First-principles data

Co2MnF6 (space group Cm) | r2SCAN+U | net magnetic moment μ 0.56 μB/atom
Co2NiPdN (space group P4/mmm) | DFT (PBE) | net magnetic moment μ 0.83 μB/atom
cobalt(IV) oxide (CoO2) (space group P42/mnm) | r2SCAN meta-GGA | net magnetic moment μ 0.33 μB/atom
Be4P2O5F8 (space group C2) | DFT (PBE) | net magnetic moment μ 0.00 μB/atom
Mn2FeF6 (space group Pnnm) | r2SCAN+U | net magnetic moment μ 0.00 μB/atom
SrPb2(PF6)F5 (space group P1) | r2SCAN+rVV10 | net magnetic moment μ 0.00 μB/atom
Mn4B (space group I4/mcm) | r2SCAN meta-GGA (remark: the magnetic order is undecided) | net magnetic moment μ 0.10 μB/atom
Eu5Nb4O16(AsO4) (space group I41/a) | r2SCAN meta-GGA (remark: the magnetic order is undecided) | net magnetic moment μ 0.00 μB/atom
spinel MgNi2O4 | r2SCAN meta-GGA | net magnetic moment μ 0.29 μB/atom
OsBeSi (space group Fdd2) | r2SCAN meta-GGA | net magnetic moment μ 0.00 μB/atom
LiBaLaBeO4 (space group Cmc21) | DFT (PBE) | net magnetic moment μ 0.00 μB/atom
Cs2PdF4 (space group C2/m) | r2SCAN meta-GGA | net magnetic moment μ 0.00 μB/atom
KYbH3 (space group Pnma) | DFT (PBE) | net magnetic moment μ 0.00 μB/atom
LaRh2Cu2B (space group Cmm2) | r2SCAN meta-GGA | net magnetic moment μ 0.00 μB/atom
Cs2LiPO4 (space group Cmc21) | r2SCAN meta-GGA | net magnetic moment μ 0.00 μB/atom
LiScSn (space group P63/mmc) | r2SCAN meta-GGA | net magnetic moment μ 0.04 μB/atom
Cs3Ag2AuBi2 (space group C2/m) | DFT (PBE) | net magnetic moment μ 0.00 μB/atom
Sc2OsIr (space group Fm-3m) | r2SCAN meta-GGA | net magnetic moment μ 0.00 μB/atom
dirubidium chromate (Rb2CrO4) (space group Pnma) | r2SCAN meta-GGA | net magnetic moment μ 0.00 μB/atom
TaRh2Zn (space group Fm-3m) | r2SCAN meta-GGA | net magnetic moment μ 0.00 μB/atom
NBr3Cl2 (space group R3m) | r2SCAN+D3 | net magnetic moment μ 0.00 μB/atom
caesium cadmium fluoride (CsCdF3) (space group Pm-3m) | HSEsol | net magnetic moment μ 0.00 μB/atom
ScVCl2F4 (space group P1) | r2SCAN+U (remark: the magnetic order is undecided) | net magnetic moment μ 0.25 μB/atom
Tl2CuBeCl6 (space group P21/m) | r2SCAN+rVV10 | net magnetic moment μ 0.00 μB/atom
Ba5(O2)4(OH)2 (space group P1) | r2SCAN meta-GGA | net magnetic moment μ 0.00 μB/atom
PCl9 (space group Imm2) | r2SCAN+D4 | net magnetic moment μ 0.00 μB/atom
AlSiO2(PO4) (space group I222) | r2SCAN meta-GGA | net magnetic moment μ 0.00 μB/atom
Cu3Au-type VPt3 | DFT (PBE) | net magnetic moment μ 0.32 μB/atom; vs lab value: saturation moment per atom 0.0253 μB (Cu3Au type, atomically ordered)
LaMn4As12 (space group Im-3) | r2SCAN meta-GGA | net magnetic moment μ 0.00 μB/atom
CdNiF4 (space group P-421m) | r2SCAN+U | net magnetic moment μ 0.00 μB/atom
BiCuSCl2 (space group Cmcm) | r2SCAN+D4 | net magnetic moment μ 0.00 μB/atom
CsLiZnTe2 (space group I-4m2) | HSEsol | net magnetic moment μ 0.00 μB/atom